{"compound": "intermetallic V2Pt3Zn", "space_group": "P4/mmm", "method": "PBEsol", "theoretical VBM–CBM gap [eV]": 0.00}
{"compound": "intermetallic CoCu(0001)", "space_group": "R-3m", "system": "16.4-Å-thick slab", "method": "HSE06", "remark": "doubtful: the cells may be in different spin or electronic states, so their differences needn't come from the stated change", "mean density of states in a window of roughly ±0.2 eV centred on EF [states/eV per atom]": 0.295, "spin polarization near the Fermi level [%]": -21.76}
{"compound": "yttrium scandium aluminum nitride (YSc4AlN6)", "space_group": "P2/m", "system": "neutral N vacancy defect (VN) (site 4 of 4), periodic cell with 24 atoms", "method": "HSE06", "theoretical largest gap near EF [eV]": 0.582, "theoretical highest occupied to lowest unoccupied eigenvalue gap [eV]": 0.000}
{"compound": "AuOCl", "space_group": "R-3", "system": "H at the O position (HO), 1 in every 12 substituted", "method": "SevenNet-l3i5 (machine-learned potential)", "ΔE_sub [eV]": 0.99}
{"compound": "AgCu", "space_group": "P4/nmm", "system": "(101) surface, 8.3 Å film", "method": "r2SCAN+D3(BJ)", "mean density of states in a window of roughly ±0.2 eV centred on EF [states/eV per atom]": 0.302}
{"compound": "niobium palladium arsenide (Nb5Pd4As4)", "space_group": "I4/m", "system": "(1 1 0) surface plane, 7.4-Å-thick slab", "method": "MACE-MPA-0 (machine-learned potential)", "surface energy σ [J/m^2]": 1.32}
{"compound": "LiAgSO4", "space_group": "I-4", "system": "Hg substituting for Ag, 1 in 5", "method": "PBEsol", "total spin moment ms of the cell [μB]": 1, "maximum site-projected spin moment [μB]": 0.413}
{"compound": "intermetallic Rh3Al", "space_group": "I4/mmm", "method": "r2SCAN", "unit-cell edge length a [Å]": 3.834, "c lattice constant [Å]": 7.434}
{"compound": "intermetallic AgSn4", "space_group": "C2/m", "system": "neutral Ag vacancy defect (VAg), periodic cell with 30 atoms", "method": "SCAN+rVV10", "mean density of states in a window of roughly ±0.4 eV centred on EF [states/eV per atom]": 0.425}
{"compound": "Tl2PtCl5Br", "space_group": "I4mm", "method": "LDA", "remark": "doubtful", "directional harmonic mean hole mass ⟨1/mh*⟩⁻¹ [mₑ]": 1.424}
{"compound": "aluminum oxide (Al2O3)", "space_group": "P21/c", "system": "(0 1 0) surface plane, 6.0-Å-thick slab", "method": "HSE06", "surface energy σ [J/m^2]": 1.06, "experiment": "Al2O3 (phase not stated): mean surface energy 0.905 J/m² (face)"}
{"compound": "calcium zirconium phosphide (CaZrP2)", "space_group": "R-3m", "system": "Sc at the Zr position (ScZr), 1 in every 7 substituted", "method": "r2SCAN", "mean density of states in a window of roughly ±0.4 eV centred on EF [states/eV per atom]": 0.179}
{"compound": "intermetallic ScMn2Ga4(1 0 1)", "space_group": "I4/mmm", "system": "11.9-Å-thick slab", "method": "PBEsol+DMFT", "largest long-lived d-shell local moment in the paramagnetic state [μB]": 3.626, "maximum instantaneous local moment of a d shell [μB]": 3.759}
{"compound": "RhIrAl4", "space_group": "P4/mmm", "method": "revTPSS", "mean density of states in a window of roughly ±0.4 eV centred on EF [states/eV per atom]": 0.350}
{"compound": "MgMnBi2S4Cl2", "space_group": "C2/m", "method": "r2SCAN", "remark": "not the ground state", "ΔEf [eV atom⁻¹]": -1.10}
{"compound": "Zr2IrP", "space_group": "P21/m", "system": "(010) surface, 5.7 Å film", "method": "HSE06", "remark": "doubtful: it includes the strain energy of another functional's geometry", "surface energy σ [J/m^2]": 2.03}
{"compound": "strontium tin oxide (Sr2SnO4)", "space_group": "Pbam", "system": "neutral Sr vacancy defect (VSr), 28-atom supercell, referenced to the pure elements", "method": "PET-OMat-S (machine-learned potential)", "formation enthalpy [eV]": 8.00}
{"compound": "1T-VS2", "space_group": "P-3m1", "system": "Cl substituting for S, 1 in 18", "method": "r2SCAN+D3(BJ)", "remark": "doubtful: it includes the strain energy of another functional's geometry", "ΔE_sub [eV]": -0.86}
{"compound": "HfCuGeSi", "space_group": "P4/nmm", "system": "neutral Ge vacancy defect (VGe), periodic cell with 32 atoms", "method": "r2SCAN", "mean density of states in a window of roughly ±0.4 eV centred on EF [states/eV per atom]": 0.356}
{"compound": "ordered Hf0.5Zr0.5O", "space_group": "P321", "method": "optB86b-vdW", "mean density of states in a window of roughly ±0.4 eV centred on EF [states/eV per atom]": 0.068}
{"compound": "CmO2", "space_group": "Fm-3m", "system": "Ta at the Cm position (TaCm), 1 in every 8 substituted", "method": "PBEsol", "unit-cell edge length a [Å]": 5.314, "⟨d⟩ from the doped site to its 8 NNs [Å]": 2.136, "relative change in volume per atom [%]": -2.453}
{"compound": "Bi2Ge3O9", "space_group": "P63/m", "system": "Si at the Bi position (SiBi), 1 in every 4 substituted", "method": "LDA+U", "total spin moment ms of the cell [μB]": 0.999, "maximum site-projected spin moment [μB]": 0.299}
{"compound": "Pt6Ga8Ge", "space_group": "R-3", "method": "PBEsol", "mean density of states in a window of roughly ±0.4 eV centred on EF [states/eV per atom]": 0.212}
{"compound": "ZnWO4", "space_group": "P2/c", "method": "r2SCAN+D3(BJ)-ATM", "theoretical largest gap near EF [eV]": 3.304, "theoretical highest occupied to lowest unoccupied eigenvalue gap [eV]": 3.304}